DFT results

formula & case & functional & remark & E$_{seg}$ relative to a substitutional site in bulk RuAl (negative if bound) [eV] \\
\hline
Co→Ru substitution (Co in place of Ru) at the Σ3 (112)[1-10] symmetric tilt GB in CsCl-structure RuAl & substitutional at the most open Ru site, one solute per 0.87 nm² & r2SCAN meta-GGA & not checked against measurements; the host has moments that may be an artifact & 0.07 \\